DFT results

When LaYTl2Te2S2 [P2/m] is calculated with BEEF-vdW, the formation energy per atom is -1.30 eV/atom. When MgZn2Te3 [Imm2] is calculated with HSE06, the calculated minimum direct energy gap is 2.456 eV. We ran optB86b-vdW on ordered TiMoS2.5Te1.5 [P3m1] (under uniaxial strain of +0.75% in the [1-100] direction) and found that its D(E) averaged from about 0.4 eV below to about 0.4 eV above E_F is 0.474 states/eV per atom. We ran LAK on Sc3HfSn2C2 [P3m1] and found that its atomic volume is 18.5 Å^3/atom. We ran HSE03 on VNbSiGe [Pmm2] and found that its calculated band-gap energy is 0.00 eV. We ran rVV10 on fluorite-type strontium chloride [Fm-3m] (under uniaxial strain of -0.8% in the [110] direction) and found that its lowest zone-centre optic mode frequency (negative when imaginary) is 142.0 cm^-1. When CdZnIn4O8 [R3m] is calculated with PBEsol, the bulk modulus B is 146 GPa. When monoclinic zirconia [P21/c] (under uniaxial strain of -1.2% in the [010] direction) is calculated with PET-OMat-S (machine-learned potential), the mean κ_lat (T = 300 K) is 8.717 W/(m·K) and the κ_l,avg (300 K, no isotope scattering) is 8.795 W/(m·K). Experiment gives unstrained ZrO2 (monoclinic, P21/c) a thermal conductivity of 7.1 W/(m K) (ceramic, 298 K). We ran rVV10 on AuBiOSe [P4/nmm] (on the lattice of AgBiOSe) (remark: without LO-TO splitting) and found that its highest phonon wavenumber at q = 0 (without LO–TO splitting) is 376 cm^-1. We ran DD-RSH-CAM on CdHgZn2Se4 [P-42m] and found that its calculated band-gap energy is 1.61 eV. We ran MACE-MPA-0 (machine-learned potential) on YAlSbAsO8 [I-4m2] (remark: without LO-TO splitting) and found that its highest phonon wavenumber at q = 0 (without LO–TO splitting) is 948 cm^-1. We ran PBEsol on CsRbAuF6 [Cm] ((010) plane strained biaxially by +1%) and found that its ΔE vs. the undeformed cell is 0.402 meV per atom and its ⟨σ_∥⟩ (tension positive) is 0.322 GPa. We ran LDA on ordered Cd0.25Zn0.75Te0.25S0.25Se0.5 [Amm2] (remark: doubtful: it includes the strain energy of another functional's geometry) and found that its formation energy per atom is -0.52 eV/atom. When ordered La3PSe1.5S0.5 [C2] is calculated with PET-OMAD-S (machine-learned potential), the bulk modulus B is 74 GPa. We ran r²SCAN+D3(BJ) on Mg2CdZn2S5 [I-4m2] and found that its calculated minimum direct energy gap is 2.816 eV. We ran r²SCAN+D3(BJ) on CsHO [Cmc21] (+3% biaxial strain in the (001) plane, other dimensions held) (remark: without LO-TO splitting) and found that its highest phonon wavenumber at q = 0 (without LO–TO splitting) is 3647 cm^-1. We ran HSE06 on TaNb2N3 [Amm2] and found that its atomic volume is 10.7 Å^3/atom. When ordered CsPbBr1.5Cl1.5 [Cm] is calculated with PET-OMat-S (machine-learned potential), the formation energy per atom is -1.58 eV/atom. When AlScN2 [C2/m] (-1.5% biaxial strain in the (100) plane) is calculated with SevenNet-l3i5 (machine-learned potential), the ΔE vs. the undeformed cell is 7.201 meV per atom and the ⟨σ_∥⟩ (tension positive) is -7.761 GPa. When β-hafnium molybdate (under uniaxial strain of -1.5% in the [100] direction) is calculated with r2SCAN, the lowest zone-centre optic mode frequency (negative when imaginary) is 70.91 cm^-1. We ran HSE06 on Pt2CuGa2 [P-3m1] and found that its lowest zone-centre optic mode frequency (negative when imaginary) is 82.25 cm^-1. When iron digermanide [I4/mcm] ((110) plane strained biaxially by +2.4%) is calculated with HSE06, the D(E) averaged from about 0.2 eV below to about 0.2 eV above E_F is 0.263 states/eV per atom, the electron spin polarization in an energy window around E_F is 23.20 % and the maximum local spin moment is 2.821 μ_B. In experiments on unstrained FeGe2 (I4/mcm), the ordered moment is 1 μB (for Fe, 4.2 K, approximate). We ran PET-OMAD-S (machine-learned potential) on Ge4P5N3 [R3] and found that its formation energy per atom is 0.15 eV/atom. When CaGeC [P4/nmm] is calculated with SCAN, the atomic volume is 18.0 Å^3/atom.